DFT results

Zn3SeTe2(11-20) in P3m1, #156 (4.3 Å thin film) was studied in RPBE+D3, where its electron affinity χ equals 2.94 eV. Within HSE06@PBE, the (11-20) surface of InAl2P2As in P3m1 (4.0 Å film) is found to have an electron affinity χ of 3.40 eV. HfSnO4(1 0 0) in Cmmm, #65 (6.8 Å thin film) was studied in r2SCAN meta-GGA, where its electron affinity χ equals 5.63 eV. ordered Ge0.5Si0.5O2(0 0 1) in P21/c, #14 (9.4 Å thin film) was studied in PBE+D3(BJ), where its electron affinity χ equals 4.46 eV. In3AlGa2N6(10-10) in P31m, #157 (10.1 Å thin film) was studied in r2SCAN meta-GGA, where its electron affinity χ equals 4.45 eV. Within HSE06 hybrid DFT, AuAlC2N4(0 1 0) in C2/m, #12 (7.9 Å thin film) is found to have an electron affinity χ of 2.78 eV. Within revPBE, the (11-20) face of AlN (aluminium nitride) (6.2 Å thin film) is found to have an electron affinity χ of 2.82 eV. Experiment gives AlN (P63mc) an electron affinity of 1.9 eV. A nanosheet of Sb2Te3 (diantimony tritelluride) in R-3m, #166 (thickness of 2 layers) was studied in r2SCAN meta-GGA, where its electron affinity χ equals 4.17 eV. InGa2As3(11-20) in P3m1, #156 (8.4 Å thin film) was studied in DFT (PBE), where its electron affinity χ equals 3.97 eV. Within r2SCAN meta-GGA, the (100) surface of TlSe-type TlInS2 in I4/mcm (3.9 Å film) is found to have an electron affinity χ of 4.11 eV. Within PBEsol+D3, ordered Zn0.5Hg0.5Se0.5Te0.5(11-20) in R3m, #160 (4.3 Å thin film) is found to have an electron affinity χ of 3.49 eV. ordered Rb0.5K0.5Cl(1 1 0) in P4/mmm, #123 (9.4 Å thin film) was studied in DFT-LDA, where its electron affinity χ equals 1.45 eV. Within PBE+D3(BJ), InGaS3(0 1 0) in Cm, #8 (3.8 Å thin film) is found to have an electron affinity χ of 3.57 eV. A nanosheet of Sb2Se2Te was studied in DFT (PBE), where its electron affinity χ equals 4.78 eV. A nanosheet of WSSe was studied in r2SCAN meta-GGA (remark: doubtful), where its electron affinity χ equals 4.18 eV. Within PBE+D3(BJ), a nanosheet of BiSbSTe2 in R3m, #160 (thickness of 3 layers) (remark: doubtful) is found to have an electron affinity χ of 4.33 eV.